DFT results

1. a single W adatom on Cu(110) under 1.5% of biaxial tension: r2SCAN+rVV10 (remark: functionals disagree on its spin) minimum adatom–Cu distance at the TS of the lowest-barrier hop 2.44 Å, perpendicular height at the transition state for the most favourable hop, referenced to the clean surface's highest atom 0.99 Å, q_Bader(TS), lowest-barrier hop 0.31 e, magnitude of the adatom's Hirshfeld magnetic moment (spin only) at the easiest hop's transition state 2.57 Bohr magnetons